Calculations on NH2(ads) on CH3-precovered Ru(0001) with a CH3 areal density of 5.9 × 10^14 cm⁻² (slab cell with a surface area of 1.02 nm²) with rev-vdW-DF2 yield a nearest surface Ru distance from adsorbate N of 2.13 Å and an intramolecular N–H bond length of the adsorbed species of 1.02 Å.